DFT results

## beta-gallia, manganese incorporated on the gallium sublattice (Mn_Ga), Ga(oct) site, neutral, 4 unpaired electrons, N_def = 1×10²⁰ /cm³, at 300 K, Boltzmann equation in the RTA
PBEsol (partly with r2SCAN force constants) + T-matrix and Boltzmann transport results
remark: the same calculation in r2SCAN missed its lab check; leaves out scattering by the defect's spin or reorientation
phonon frequency (below which 50% of the heat is carried): 2.2 THz
phonon mean free path (below which 50% of the heat is carried): 73 nm